Computed values

With MS-PBEl, we obtain for Ni₄Bi₂Sb₂AsP₃ [P1] (remark: doubtful: it includes the strain energy of another functional's geometry) an alloy formation enthalpy from the P21 parent compounds Ni₂BiSbAs₂ and Ni₂BiSbP₂ of 6.374 meV/atom.